Calculated properties

| crystal | symmetry | functional | remark | calculated widest band gap in the vicinity of the Fermi level [eV] | calculated highest occupied to lowest unoccupied eigenvalue gap [eV] |
|---|---|---|---|---|---|
| F2 Ni1 S6 | C2/m | rVV10 | not the ground state | 0.344 | 0.344 |